Simulation summary

Within r2SCANh, GaZnBS4 (No. 82) is found to have an E_form of -0.78 eV per atom.
Within r2SCAN, RaBaPo2 (Amm2) is found to have a cell volume per atom of 45.6 Å3/atom.
Be3CuNa2P3 (No. 44) was studied in r2SCAN+rVV10, where its theoretical direct band gap equals 0.82 eV.
Within r2SCAN+U+rVV10, CrFeBr4 (No. 13) is found to have a maximum on-site magnetic moment of 3.61 Bohr magnetons, a magnetization of 0.00 T and a lowest energy among non-FM spin configurations, referenced to FM of -8.4 meV per magnetic atom.